monoclinic K₄Ge(P₂S₆)₂ (space group C2/c)
functional: r2SCAN+rVV10
K/G: 1.87
longitudinal elastic wave velocity (vl): 3.45 km/s
S-wave velocity VS: 1.93 km/s
average sound speed v_avg: 2.15 km/s
Debye temp.: 218 K
minimum phonon thermal conductivity: 0.47 W m⁻¹ K⁻¹

orthorhombic NaAg₂Br₄ (space group Imma)
functional: r2SCAN+rVV10
C_abs/V of a small sphere in water (400–700 nm): 5.0 μm²/μm³
C_abs/V of a small sphere in water (700–1350 nm): 23 μm²/μm³

Sr2SnGeSe4 (space group P2/m)
functional: r2SCAN+rVV10
nearest-neighbour Ge–Se distance: 2.94 angstrom
nearest-neighbour Sn–Se distance: 3.01 angstrom
nearest-neighbour Sr–Se distance: 3.05 angstrom

monoclinic EuMgSi₂O₆ (space group C2/c)
functional: r²SCAN
hull distance: 0.0 meV atom⁻¹
cohesive energy: 6.17 eV per atom
crystal density: 4.73 g/cm3